Computed values

According to PET-OMat-S (machine-learned potential), InBP2 (space group P-4m2) has a compression modulus of 92 GPa.
According to PET-OMAD-S (machine-learned potential), SiC3 (space group P-4m2, no. 115) has a compression modulus of 271 GPa.